Simulation summary

r2SCAN-D4//PBE0-D3(BJ) gives the gas-phase reaction SiMe(OMe)3 + HF → SiF(OMe)3 + CH4 (remark: not checked against measurements; the barrier from the reactants' complex may be much higher) a single-step enthalpy barrier at 298 K from separated reactants of 114.4 kJ mol⁻¹.
optB88-vdW//PBE0-D3(BJ) gives the gas-phase reaction Ir(EtCp)(chd) → Ir(CH3)(chd) + cyclo[C(CH2)CHCHCHCH] (chd: 1,3-cyclohexadiene) (remark: the same calculation in ωB97M-V missed its lab check on main-group barriers; the saddle lies below the separated products) a ΔH‡_298 (single step) of 276.0 kJ mol⁻¹.